Simulation summary

CHGNet 0.3.0 (machine-learned potential) predicts that La₂Ir₃NiP₄ in P4̄m2 has a volume of 17 Å^3/atom.